Computed values

cesium hydride (CsH) [P6_3/mmc, no. 194], (10-10) surface plane, 11.2 Å film
functional: DFT (LDA)
electron affinity: 0.69 eV